Simulation summary

Formula	System	Method	Remark	Result
bare Cu(111)	O atom (bonded to H and C) of intact adsorbed tBuCOOH, coverage 1.14 per nm²	RPBE ΔSCF on r2SCAN+rVV10 geometries	not checked against measurements	core-level O 1s binding-energy shift (relative to O bonded to H and C in gaseous tBuCOOH, after adding the adsorbate-free surface's work function) -1.63 eV
α-cristobalite SiO2(101) with 4.9 single silanols per nm²	O atom (in C9H24HfN3O3; bonded to H and O) of the adsorbed product of the step O-Hf(NEtMe)3* + O3 → O-Hf(NEtMe)2(NMeCHMe-OOOH)* (earlier: Hf(NEtMe)4 binds at O-H and loses NEtMe as HNEtMe), coverage 0.61 per nm²	r2SCAN ΔSCF on r2SCAN+rVV10 geometries	not checked against measurements; the product may have lower forms; less sure, as electrons probably drifted into a level that the hole pulls down	O 1s XPS chemical shift referenced to the O-bonded O atom of gas-phase O3 -2.05 eV; screening contribution to the O 1s binding energy shift vs. O bonded to O in gaseous O3 -1.55 eV
a-Al2O3 on a-SiO2	O atom (bonded to 2 Si at 1.61 to 1.62 Å with an angle of 150°; 2.3 Å from the defect's centre; 6.5 Å into the amorphous SiO2 from the interface) at an O vacancy (charge +1; spin moment 1 μB; 5.9 Å into the amorphous SiO2 from the interface) in a stack	r2SCAN ΔSCF on HSE06 geometries	atoms' shifts narrowly missed their lab check; one small model of the interface; the mean of any spin-split line	O 1s binding energy shift with respect to the same atom without the defect 0.73 eV
a-InGaZnO4 (cooling rate 3 K/ps)	O atom (neighbours Ga at 1.81 Å (which has 4 O), Ga at 1.89 Å (6 O), In at 2.22 Å (6 O); 2.7 Å from the defect) at interstitial H (charge -1; as H on metal; nearest metals Zn at 1.6 Å, Ga at 2.0 Å, Zn at 2.2 Å, Zn at 2.8 Å and Ga at 2.9 Å)	r2SCAN ΔSCF	not checked against measurements; a learned potential made the glass; usually not the lowest form at this charge; without the cell's charged background, about 0.2 eV higher per unit of positive charge	O 1s core-level binding energy shift relative to the O average in the defect-free film -0.25 eV
amorphous 3:1:1 indium-gallium-zinc oxide	O atom (neighbours Ga at 1.84 Å (which has 3 O), Ga at 2.02 Å (5 O), In at 2.05 Å (5 O); 2.91 Å from the defect) at an O vacancy holding one H (charge -1; as H on metal; the missing O was bonded to 2 In and 1 Ga; nearest metals Ga at 1.9 Å, In at 2.2 Å, In at 2.5 Å, In at 3.5 Å and In at 3.7 Å)	HSE06 ΔSCF on r2SCAN geometries	not checked against measurements; a learned potential made the glass; it may ionize in a larger cell; metals trap two of the electrons, and in HSE06 such forms are almost never as stable as charge +1; without the cell's charged background, about 0.2 eV higher per unit of positive charge	O 1s core-level binding energy shift relative to the O average in the defect-free film -0.31 eV
non-crystalline In2O3	O atom (neighbours In at 2.10 Å (which has 4 O), In at 2.12 Å (5 O), In at 2.21 Å (5 O); 2.67 Å from the defect) at an O vacancy holding one H (charge +1; as H on metal; the missing O was bonded to 3 In; nearest metals In at 2.2 Å, In at 2.2 Å, In at 2.3 Å, In at 3.8 Å and In at 3.8 Å)	r2SCAN ΔSCF	not checked against measurements; a learned potential made the glass; without the cell's charged background, about 0.2 eV higher per unit of positive charge	O 1s core-level binding energy shift relative to the O average in the defect-free film 0.01 eV
OH-terminated m-HfO2(-111) (terminal OH: 2.3 nm⁻², bridging OH: 2.3 nm⁻²)	O atom (in C3H5O2; bonded to C, and to Hf of the surface; one of 2 alike) of reacted EtCOOH (split into C3H5O2 (on Hf) and H (on O)), areal coverage of 0.76 per square nanometer	r2SCAN ΔSCF on r2SCAN+rVV10 geometries	not checked against measurements; other products may be lower	core-level O 1s binding-energy shift (relative to O bonded to C in gaseous EtCOOH) -0.94 eV; initial-state part of the O 1s shift (relative to O bonded to C in gaseous EtCOOH) 0.83 eV; final-state (screening) part of the O 1s shift (relative to O bonded to C in gaseous EtCOOH) -1.77 eV
amorphous In-Ga-Zn oxide (In:Ga:Zn = 2:1:1)	O atom (neighbours Zn at 1.99 Å (which has 4 O), Ga at 2.03 Å (5 O), In at 2.13 Å (5 O), In at 2.15 Å (5 O)), defect-free, quenched sample 1	r2SCAN ΔSCF	not checked against measurements; a learned potential made the glass	O 1s core-level binding energy shift relative to the O average in the defect-free film 0.43 eV
indium gallium oxide (amorphous, 3 In per 1 Ga)	O atom (neighbours In at 2.13 Å (which has 6 O), In at 2.17 Å (6 O), In at 2.26 Å (6 O), In at 2.39 Å (5 O); 3.6 Å from the defect) at interstitial H (charge -1; as H on metal; nearest metals In at 1.9 Å, In at 2.0 Å, Ga at 3.0 Å, In at 3.1 Å and In at 3.4 Å)	r2SCAN ΔSCF	not checked against measurements; a learned potential made the glass; usually not the lowest form at this charge; includes a lasting rearrangement of the glass; without the cell's charged background, about 0.2 eV higher per unit of positive charge	O 1s core-level binding energy shift relative to the O average in the defect-free film -0.16 eV
gallium zinc oxide (amorphous, 5 Ga per 1 Zn)	O atom (neighbours Ga at 1.84 Å (which has 5 O), Ga at 1.85 Å (4 O), Ga at 1.94 Å (5 O), Ga at 2.30 Å (5 O)), quenched structure 2, no defects	HSE06 ΔSCF on r2SCAN geometries	not checked against measurements; a learned potential made the glass	O 1s core-level binding energy shift relative to the O average in the defect-free film -0.04 eV
bare W(110)	O atom (bonded to H and C, and to W of the surface) of intact adsorbed HCOOH, coverage 0.88 per nm²	PBEsol ΔSCF on r2SCAN+rVV10 geometries	not checked against measurements	oxygen 1s binding energy plus the work function of the adsorbate-free surface, relative to the 1s binding energy of oxygen bonded to hydrogen and carbon in HCOOH vapor -2.39 eV
bare Rh(111)	O atom (in MoO2; bonded to Mo, and to Rh of the surface) of the adsorbed product of the step MoO2Cl* → MoO2* + Cl* (earlier: MoO2Cl2 dissociates at its bond to Cl), coverage 1.01 per nm²	r2SCAN ΔSCF on r2SCAN+rVV10 geometries	not checked against measurements; the product may have lower forms	O 1s XPS chemical shift referenced to O bonded to Mo in the free MoO2Cl2 molecule after addition of the adsorbate-free surface's work function -3.87 eV; O 1s CLS in the initial-state approximation, relative to O bonded to Mo in gas-phase MoO2Cl2, after addition of the adsorbate-free slab's work function -0.82 eV; O 1s BE shift due to final-state effects, referenced to O bound to Mo in MoO2Cl2 vapor (WF of the adsorbate-free surface added to the BE) -3.05 eV